| Compound | Space group | System | Functional | Theoretical band gap [eV] |
|---|---|---|---|---|
| TiTa₄ | R3̄m | -1.2% biaxial strain in the (0001) plane | r2SCAN+SOC | 0.00 |
| SrAuAl₃ | I4mm | - | rSCAN | 0.00 |